Computed values

At the DFT (PBEsol) level, cubic MgHfZn2 in Fm-3m shows a θD from the mean sound velocity of 326.8 K.
According to GFN1-xTB (tight binding), orthorhombic ordered Ga0.75Al0.25As0.75Sb0.25 in Amm2 has a θD from the mean sound velocity of 261.9 K.
At the HSE06 hybrid DFT level, tetragonal Ba2ZnIn in P4/mmm shows a θD from the mean sound velocity of 173.5 K.
According to DFT (PBEsol), Ga3AsS2 in Immm has a θD from the mean sound velocity of 360.0 K.
According to DFT (PBEsol), Ta2GeSi3 in P4mm has a θD from the mean sound velocity of 526.2 K.
According to DFT (PBEsol), Pt5Ag3 in Cmmm has a θD from the mean sound velocity of 249.4 K.
At the r2SCAN meta-GGA level, tetragonal ordered Ba0.25Sr0.75S in P4/mmm shows a θD from the mean sound velocity of 312.1 K.
At the DFT (PBEsol) level, TiTa2Ge6 in C222 shows a θD from the mean sound velocity of 447.6 K.
According to DFT (PBEsol), monoclinic Ga5N2AsSb2 in Cm has a θD from the mean sound velocity of 327.8 K.
According to DFT (PBEsol), InGa2As3 in Imm2 has a θD from the mean sound velocity of 293.3 K.
At the MACE-MPA-0 (machine-learned potential) level, orthorhombic ordered Sn0.4Ge0.3Si0.3 in Imm2 shows a θD from the mean sound velocity of 237.1 K.
At the HSE06 hybrid DFT level, rhombohedral LaRhH6 in R-3m shows a θD from the mean sound velocity of 454.0 K.
According to rev-vdW-DF2, tetragonal CsLiSe in P4/nmm has a θD from the mean sound velocity of 190.7 K.
According to SevenNet-l3i5 (machine-learned potential), monoclinic CaCd4Se4Te in Cm has a θD from the mean sound velocity of 213.9 K.
At the DFT (PBEsol) level, orthorhombic Nb5Mn in Cmmm shows a θD from the mean sound velocity of 305.8 K.
According to DFT (PBEsol), orthorhombic ordered In0.25Ga0.75Sb in Amm2 has a θD from the mean sound velocity of 229.4 K.
At the DFT (PBEsol) level, trigonal BiGaWO6 in P312 shows a θD from the mean sound velocity of 392.9 K.
According to DFT (PBEsol), rhombohedral CdAlSbSe in R3m has a θD from the mean sound velocity of 230.9 K.
According to DFT-LDA, Bi3O4I in P4/mmm has a θD from the mean sound velocity of 258.1 K.
According to PET-OMAD-S (machine-learned potential), Ga2Al2N3As in Cmm2 has a θD from the mean sound velocity of 560.4 K.
According to DFT (PBEsol), trigonal ZnGeTeO6 in P312 has a θD from the mean sound velocity of 472.4 K.
According to HSE06 hybrid DFT, hexagonal LiCaScF6 in P-6 has a θD from the mean sound velocity of 521.1 K.
At the PET-OMat-S+D3(BJ) (machine-learned potential) level, CdIn2SeTe3 in P1 shows a θD from the mean sound velocity of 168.3 K.
According to PET-OMAD-S (machine-learned potential), monoclinic ordered Cd0.5Mg0.25Zn0.25S0.5Se0.5 in Pm has a θD from the mean sound velocity of 229.2 K.
According to DFT (PBEsol), tetragonal Mg2TaIn in P4/mmm has a θD from the mean sound velocity of 340.2 K.
According to DFT (PBEsol), tetragonal RhCu2Ga in P4/mmm has a θD from the mean sound velocity of 403.6 K.
At the DFT (PBEsol) level, trigonal SnGe4C in P3m1 shows a θD from the mean sound velocity of 303.9 K.
At the DFT (PBEsol) level, rhombohedral Ba2BiI in R-3m shows a θD from the mean sound velocity of 136.4 K.
At the DFT (PBEsol) level, orthorhombic HfMoN2 in Pmma shows a θD from the mean sound velocity of 591.2 K.
According to DFT (PBEsol), orthorhombic Cu3MoN4 in Pmn21 has a θD from the mean sound velocity of 431.1 K.
At the DFT (PBEsol) level, rhombohedral LiPbSeI in R3m shows a θD from the mean sound velocity of 171.3 K.
According to DFT (PBEsol), orthorhombic V4Pd in Fmmm has a θD from the mean sound velocity of 364.9 K.